First-principles data

O-vacancy defect near the interface of an amorphous SiO2 film on amorphous InGaZnO4 (model #2), 3.2 Å into the amorphous InGaZnO4 from interface 1, at a site bonded to 2 Ga + 1 Zn by r2SCAN (remark: one site in one model; shallow levels aren't counted; a nearby site is lower; a lower state of another sort isn't counted; a lower structure may be missing) => most stable defect charge state with the Fermi energy at the amorphous InGaZnO4 valence-band edge 2 e, equilibrium defect charge in the n-type limit, E_F = E_C of amorphous InGaZnO4 0.00 e